Calculated properties

Ti3Nb2CN4 (#12) by r²SCAN => volume 10.1 Å³ per atom
W2C (#60), (101) facet by r²SCAN => surface energy 2.93 J/m²
Tl2ReTcS4 (#1) by G0W0 from r2SCAN (with r2SCAN's spin-orbit coupling added) => calculated least direct gap by G0W0 with spin-orbit coupling 1.34 eV, calculated excess of the least direct gap over the band gap by G0W0 with spin-orbit coupling 0.23 eV
RhTe2 (#166) by r²SCAN => ratio of the second-greatest to the greatest of the three principal plasma energies 1, share of sunlight that a flat surface absorbs 48 %, plasmonic quality −ε1/ε2 at 1064 nm 0.34, reflectance at 1064 nm 61 %, contrast of the reflectance between polarisations at 1064 nm 13 points
BeZn2GeP2Se2 (#115), temperature: 300 by Boltzmann equation in r2SCAN => mean lattice thermal conductivity in r2SCAN at 300 K 27.6 W/(m K), lattice thermal conductivity in its worst direction at 300 K by the Boltzmann equation in r2SCAN 18.87 W/(m K), ratio of the best direction's lattice thermal conductivity to the worst's at 300 K by the Boltzmann equation in r2SCAN 1.70, mean width of the phonons, as a share of their frequency, at 300 K by the Boltzmann equation in r2SCAN 0.66 %, share of the lattice thermal conductivity that is tunnelling between modes at 300 K by the Boltzmann equation in r2SCAN 0.32 %
BaZn2Sb2 (#62), (100) facet by r2SCAN+rVV10 => surface energy 0.73 J/m²
LiZnTiVN4 (#7) by Meep, on r2SCAN with the gap of HSE06 => wire-grid extinction ratio at 248 nm 38.5 dB, wire-grid transmittance at 248 nm 43 %
Hg2GeSe4 (#7), (010) facet by r2SCAN+rVV10 => surface energy 0.27 J/m²
ilmenite-type TiSnO3 (R-3) by HSE06+D3 (remark: with a line 92% as strong at 415 cm⁻¹) => frequency of the strongest infrared line in HSE06 268 cm⁻¹
CoNi4Zn2Si8 (#12), spin-orbit: if heavy by r²SCAN => logarithmic mean energy of the phonons that couple 22.2 meV, London penetration depth without defects in r2SCAN, with any correction for spin-orbit coupling 44 nm, coherence length without defects in r2SCAN, with any correction for spin-orbit coupling 1269 nm, product of λ and the phonons' mean square energy in r2SCAN, with any correction for spin-orbit coupling 353 meV²
V3GeC (#63) by r²SCAN => formation energy -0.54 eV per atom
Li2Ti2O3 (R-3m) by HSE06 with spin-orbit coupling where it matters, at 300 K => density-of-states mass of the holes in HSE06 0.57 mₑ